Simulation summary

NaRhF₆ [R-3, rhombohedral], (0001) biaxial strain, ε = -0.5% / HSE / net spin moment: 0.25 Bohr magnetons per atom